Calculations on ZnGeAs$_2$ (space group P$\bar{4}$m2) with DFT (PBE) yield an energy per atom referenced to the I$\bar{4}$2d structure of 24.52 meV per atom.

Calculations on rutile-type SiO$_2$ with WC yield an energy per atom referenced to the I$\bar{4}$2d structure of -64.15 meV per atom.

With revPBE+D3(BJ), we obtain for chalcopyrite CuGaS$_2$ (space group I$\bar{4}$2d) (started as Cc) an energy per atom referenced to the I$\bar{4}$2d structure of 0.000 meV per atom.